formula; space group; case; method; remark; result
bare Rh(111) following fluorine adsorption, 4.0 × 10¹⁴ cm⁻² F added; -; reaction HF(g) → F(surface) + 1/2 H2(g), periodic surface cell, 0.75 nm² in area; r2SCAN+rVV10; "this method missed its lab check; r2SCAN+rVV10's magnetism here may be an artefact"; ΔEr averaged over coverage from 0 to this value -0.07 eV
AlAs; F-43m; recoiling As atom, bonded to 4 Al, 144-atom cell at 0 K, kicked along [0.32 -0.48 1], 26° from pointing at a bonded neighbour, on a line that passes 1.1 Å from the Al atom 2.2 Å ahead, one trajectory after a recoil of 18.8 eV; r2SCAN molecular dynamics; -; "kinetic energy of the primary knock-on atom at 59.64 fs 3.89 eV; kinetic energy of the primary knock-on atom at 90.49 fs 1.21 eV; kinetic energy of the primary knock-on atom at 134.32 fs 0.51 eV; kinetic energy of the primary knock-on atom at 202.5 fs 0.19 eV; kinetic energy of the primary knock-on atom at 299.89 fs 1.33 eV; kinetic energy of the primary knock-on atom at 450.99 fs 1.98 eV"
zinc-blende gallium(III) phosphide; F4̄3m; Sb incorporated on the Ga sublattice (Sb(Ga)), charge 0, atom: P with 3 Ga at 2.32 to 2.36 Å and 1 Sb at 2.63 Å, 2.6 Å from the defect; r2SCAN ΔSCF; "such values missed their lab check, which had only other elements; one k-point can split like atoms by about 0.3 eV"; "P 2p XPS chemical shift relative to the defect-free host -0.51 eV; P 2p BE shift due to initial-state effects, relative to the perfect lattice -0.19 eV; final-state contribution to the P 2p core-level shift relative to the perfect crystal -0.32 eV"
non-crystalline In-Zn oxide of metal composition In:Zn = 1:3; -; "In atom (bonded to 4 O; 3.71 Å from the defect) at interstitial H (charge -1; as H on metal; nearest metals Zn at 1.6 Å, Zn at 1.7 Å, Zn at 2.8 Å, Zn at 3.1 Å and Zn at 3.2 Å)"; r²SCAN; "not checked against measurements; a learned potential made the glass; usually not the lowest form at this charge; includes a lasting rearrangement of the glass; without the cell's charged background, about 0.2 eV higher per unit of positive charge; with the core hole its sign may differ"; "initial-state ΔBE(In 1s) vs. the In mean in the defect-free film 0.39 eV; initial-state ΔBE(In 1s) vs. the same atom without the defect 0.14 eV"